Sr2TiPbO6 in P4/mmm by r2SCAN → average electron effective mass 0.22 m0
Cd4S4SeSn in No. 119 by LDA → average electron effective mass 0.17 m0
Cd2MgS4Zn in No. 156, +1% uniaxial strain along [1-100] by PBEsol → average electron effective mass 0.17 m0
Pb3Ti2SnO9 in Pm, -1.6% uniaxial strain along [010] by PBE (remark: doubtful) → average electron effective mass 0.78 m0
La2S2Te in No. 139, at 2 GPa by PBE+D3 → average electron effective mass 0.40 m0
ordered WS1.5Se0.5 in No. 156, +2% uniaxial strain along [11-20] by GLLB-SC (remark: doubtful) → average electron effective mass 0.44 m0
Ba2O6ScTa in No. 38 by PBE → average electron effective mass 0.63 m0
Pb2Hg2SeSTe2 in Pmm2 by mBJ → average electron effective mass 0.29 m0